Q: What does r2SCAN ΔSCF give for osmium substituting for indium in cubic InP [F-43m, no. 216] (charge +1, atom: P with 1 Os at 2.27 Å and 3 In at 2.64 Å, 2.3 Å from the defect) (remark: such values missed their lab check, which had only other elements; one k-point can split like atoms by about 0.3 eV)?
A: The ΔBE(P 2p) vs. defect-free bulk is 0.66 eV, the initial-state term of ΔEB(P 2p) (defective minus perfect crystal) is 0.74 eV and the core-hole screening component of the phosphorus 2p XPS chemical shift vs. the defect-free crystal is -0.08 eV.